First-principles data

crystal, case, method, remark, "infrared intensity I⊥ (per cell, field perpendicular to the surface plane) [km/mol]"
α-cristobalite SiO2(101) with 4.9 single silanols per nm², "band of the bend of OH bonded to Si (the 3rd highest in wavenumber of 3 such; one mode per cell) at the reacting site before the step Ge-O-H* + Hf(NMe2)4 → Ge-O-Hf(NMe2)3* + HNMe2 (earlier: GeCl4 binds at O-H and loses Cl as HCl, then H2O replaces the grafted group's Cl with OH, releasing HCl (three times)), 1.6 nm² cell", r²SCAN+rVV10, not checked against measurements, 37